Compound; Case; Functional; Remark; Result
α-cristobalite SiO2(101) surface with 4.9 single silanol groups per nm²; "surface O atom (bonded to H and Si, and to Hf of the adsorbate; level with the adsorbate-free surface's top heavy atom) beside the adsorbed product of the step Hf-O-H* + SiCl4 → Hf-O-SiCl3* + HCl (earlier: HfCl4 binds at O-H and loses Cl as HCl, then H2O replaces the grafted group's Cl with OH, releasing HCl (three times)), coverage = 0.61/nm2"; r²SCAN on r²SCAN+rVV10 geometries; the product may have lower forms; "Bader charge of O (ground state) -1.47 e; Bader charge of O (with the core hole, counting its charge) -0.90 e"
reduced-density amorphous InGaZnO4 (ρ = 5.53 g cm⁻³); "O atom (bonded to 2 In, 1 Ga and 1 Zn; 3.68 Å from the defect) at interstitial H (charge +1; as a hydroxyl; nearest metals Zn at 2.3 Å, Ga at 2.5 Å, In at 2.6 Å, Zn at 2.8 Å and In at 2.9 Å)"; LAK on r²SCAN geometries; "such values missed their lab check; a learned potential made the glass"; quadrupole coupling C_Q of ¹⁷O -3.06 MHz
amorphous In-Ga-Zn oxide (In:Ga:Zn = 1:2:1); O atom (bonded to 2 Ga and 1 Zn at 1.81 to 2.00 Å), defect-free, quenched sample 1; HSE06 on r²SCAN geometries; "such values missed their lab check; a learned potential made the glass"; quadrupole coupling C_Q of ¹⁷O 6.23 MHz
trisilylamine adsorbed on β-Si3N4(0001) with 6.0 NH2 and 6.0 NH per nm²; not dissociated, surface concentration 0.67E14 cm-2; HSE06-D3//r²SCAN+rVV10; not checked against measurements; adsorption energy (negative if bound) -0.61 eV